DFT results

Task: estimate the r2SCAN result for Fe₂Al₅ (space group P6₃/mmc).
Answer: pressure coefficient dω/dp of the highest optical phonon 5.7 cm-1/GPa, Gruneisen parameter of the highest phonon mode 1.55, minimum mode Grüneisen parameter γ_min (ω ≥ 50 cm-1) -0.4 and elastic bulk modulus 118 GPa

Q: What does r2SCAN give for Ca₃Al₃NbSi₂O₁₄ (space group P321)?
A: The pressure coefficient dω/dp of the highest optical phonon is 3.6 cm-1/GPa, the Gruneisen parameter of the highest phonon mode is 0.40, the minimum mode Grüneisen parameter γ_min (ω ≥ 50 cm-1) is -2.7 and the elastic bulk modulus is 111 GPa.

Task: estimate the r2SCAN+U result for K₂FeP₂O₇ (space group P4̄2₁m).
Answer: pressure coefficient dω/dp of the highest optical phonon 5.0 cm-1/GPa, Gruneisen parameter of the highest phonon mode 0.20, minimum mode Grüneisen parameter γ_min (ω ≥ 50 cm-1) -0.4 and elastic bulk modulus 48 GPa

Q: What does r2SCAN+rVV10 give for MgHg₃Te₄ (space group P4̄3m)?
A: The pressure coefficient dω/dp of the highest optical phonon is 10.8 cm-1/GPa, the Gruneisen parameter of the highest phonon mode is 1.81, the minimum mode Grüneisen parameter γ_min (ω ≥ 50 cm-1) is 1.4 and the elastic bulk modulus is 42 GPa.